Simulation summary

r2SCAN+rVV10 predicts that Rh<sub>2</sub>VTe<sub>2</sub> (Pnma) has a ρ of 8.42 g/cm^3, a formation energy with respect to competing phases of 121 meV per atom, an E<sub>coh</sub> of 4.69 eV/atom and a DOS at the Fermi level of 0.56 per eV per atom. HSE06 hybrid DFT predicts that Ruddlesden-Popper Sr<sub>3</sub>Fe<sub>2</sub>O<sub>6</sub> has a volume per atom of 14 A^3/atom. r2SCAN+rVV10 predicts that Cd<sub>5</sub>TeSe<sub>4</sub> (P3m1) has a ρ of 5.64 g/cm^3, a formation energy with respect to competing phases of 12 meV per atom and an E<sub>coh</sub> of 2.67 eV/atom. r2SCAN meta-GGA gives the (1 0 0) La<sub>2</sub>BiO<sub>5</sub> surface (P2<sub>1</sub>/c) an E<sub>surf</sub> of 0.4 J/m2. r2SCAN+rVV10 predicts that SmGaTe<sub>2</sub> (R-3m) has a formation energy from the elements of -1.1 eV/atom. r2SCAN+rVV10 predicts that Hg<sub>8</sub>Cd<sub>3</sub>OsTe<sub>8</sub>S<sub>4</sub> (Cm) has a volume per atom of 30 A^3/atom. the study of adsorption in BEEF-vdW (on RPBE's structures) gives the (1 1 1) tantalum monoboride surface (Cmcm) a BEEF-vdW ensemble uncertainty in the H adsorption energy of 0.11 eV. r2SCAN meta-GGA gives the (105) surface of Fe5GaAl4 (P4/mmm) an E<sub>surf</sub> of 1.6 J/m2. r2SCAN+rVV10 gives WIn<sub>31</sub>Sn<sub>16</sub>S<sub>16</sub> (P2) a ρ of 5.28 g/cm^3, a formation energy with respect to competing phases of 132 meV per atom, an E<sub>coh</sub> of 3.28 eV/atom and a DOS at the Fermi level of 0.01 per eV per atom. r2SCAN meta-GGA gives the (331) surface of Ga8SbAs7 (F-43m) (remark: may be polar) an E<sub>surf</sub> of 0.9 J/m2. G0W0 from r2SCAN predicts that defect chalcopyrite zinc aluminum telluride has a theoretical G₀W₀ gap of 2.94 eV. r2SCAN, against HSE06's band edges gives interstitial K in Ba3Sc4O9 (R-3m) a donor level below the CBM of 0.67 eV and an ionisation energy of the defect's deepest level with respect to the closer band edge of 0.67 eV.